Computed values

compound  symmetry  case  theory  remark  result
periclase (MgO)  -  Na_Mg–B_Mg pair, charge +1, spin 1/2, about C1 symmetry, nucleus: O with 6 Mg at 2.10 to 2.17 Å, 2.68 Å from the atom with the most spin  r2SCAN on HSE06 geometries  in a test radical the isotropic part was over 25% off the all-electron value  isotropic hyperfine parameter a for ¹⁷O -23.6 MHz; electron–nuclear dipolar coupling constant T for ¹⁷O (A∥ = A_iso + 2T) -24.3 MHz
m-O2Zr  -  Si_Zr–N_O pair, charge +2, spin 1/2, on the O site with 3 Zr at a mean 2.09 Å, about C1 symmetry, nucleus: O with 3 Zr at 2.05 to 2.13 Å, 2.66 Å from the atom with the most spin  DFT-HSE06  -  isotropic hyperfine parameter a for ¹⁷O -12.9 MHz; electron–nuclear dipolar coupling constant T for ¹⁷O (A∥ = A_iso + 2T) -3.10 MHz; ¹⁷O quadrupolar coupling constant CQ -0.84 MHz; asymmetry of the EFG tensor 0.55; N↑ − N↓ in the atom's Voronoi cell 0.020 electrons; Ns↑ − Ns↓ in the atom's PAW sphere 0.002 electrons
corundum (Al2O3)  -  Y_Al–Y_Al pair, charge +2, spin 1, about C1 symmetry, nucleus: O with 4 Al at 1.88 to 2.02 Å, 2.46 Å from the atom with the most spin  r2SCAN on HSE06 geometries  in a test radical the isotropic part was over 25% off the all-electron value  isotropic hyperfine parameter a for ¹⁷O -9.74 MHz; electron–nuclear dipolar coupling constant T for ¹⁷O (A∥ = A_iso + 2T) -10.8 MHz
polar orthorhombic HfO2  Pca2_1  V_O–C_O pair, charge +3, spin 1/2, on the O site with 3 Hf at a mean 2.10 Å and the O site with 4 Hf at a mean 2.18 Å, about C1 symmetry, nucleus: O with 3 Hf at 2.03 to 2.14 Å, 2.66 Å from the atom with the most spin  DFT-HSE06  the electron may be partly the host's own  isotropic hyperfine parameter a for ¹⁷O -16.2 MHz; electron–nuclear dipolar coupling constant T for ¹⁷O (A∥ = A_iso + 2T) -5.33 MHz; ¹⁷O quadrupolar coupling constant CQ 1.96 MHz; asymmetry of the EFG tensor 0.40; N↑ − N↓ in the atom's Voronoi cell 0.038 electrons; Ns↑ − Ns↓ in the atom's PAW sphere 0.002 electrons